First-principles data

Formula, Space group, System, Method, Remark, top zone-centre optical mode [cm⁻¹]
rock-salt zirconium monoboride, "Fm-3m, cubic", -, MACE-MPA-0 (machine-learned potential), without LO-TO splitting, 230
antifluorite rubidium selenide, -, -, DFT (PBEsol), without LO-TO splitting, 100
NaSnAs, P63mc, -, PET-OMAD-S (machine-learned potential), without LO-TO splitting, 218
InB3N4, "P-43m, cubic", -, GFN1-xTB (tight binding), without LO-TO splitting, 892
AuGa2, "Fm-3m, cubic", uniaxial strain ∥ [001]: +2.4%, DFT (PBEsol), without LO-TO splitting, 153
Ti2NbAl5, "P4/mmm, tetragonal", -, DFT (PBEsol), without LO-TO splitting, 338
cubic lanthanum dihydride, -, "+1% (001) biaxial strain, out-of-plane dimension fixed", DFT (r2SCAN), without LO-TO splitting, 943
B2 LuZn, -, -, DFT (PBEsol), without LO-TO splitting, 144
B2 TiRu, "Pm-3m, cubic", "+3% (110) biaxial strain, out-of-plane dimension fixed", PET-OMat-S (machine-learned potential), without LO-TO splitting, 187
RuIrGeTi, "P4mm, tetragonal", -, DFT (PBEsol), without LO-TO splitting, 282
Ba2CuO2I, "R-3m, rhombohedral", -, DFT (PBEsol), without LO-TO splitting, 643
InGaN2, "R3m, rhombohedral", uniaxial strain ∥ [0001]: +1.2%, DFT (PBEsol), without LO-TO splitting, 638